DFT results

DFT (r2SCAN) run on amorphous Ga-Zn oxide (Ga:Zn = 5:1), Ga atom (bonded to 4 O; 3.73 Å from the defect) at an O vacancy (charge +2; the missing O was bonded to 2 Ga and 1 Zn; nearest metals Ga at 2.0 Å, Ga at 2.1 Å, Zn at 2.5 Å, Ga at 3.6 Å and Zn at 3.7 Å) (remark: not checked against measurements; a learned potential made the glass; without the cell's charged background, about 0.2 eV higher per unit of positive charge; with the core hole its sign may differ) finished: Ga 1s binding energy shift without final-state effects, relative to the Ga average in the defect-free film = 0.20 eV, initial-state gallium 1s core-electron binding energy minus that of the same atom without the defect = 0.22 eV
DFT (r2SCAN) run on amorphous Ga2O3, Ga atom (bonded to 4 O; 3.86 Å from the defect) at an O vacancy with one H 3.0 Å away (charge -1; as H on metal; the missing O was bonded to 3 Ga; the metals nearest to the vacant site are Ga at 1.5 Å, Ga at 1.8 Å, Ga at 2.3 Å, Ga at 3.2 Å and Ga at 3.5 Å) (remark: not checked against measurements; a learned potential made the glass; metals trap two of the electrons; without the cell's charged background, about 0.2 eV higher per unit of positive charge; with the core hole its sign may differ) finished: Ga 1s binding energy shift without final-state effects, relative to the Ga average in the defect-free film = -0.22 eV, initial-state gallium 1s core-electron binding energy minus that of the same atom without the defect = 0.01 eV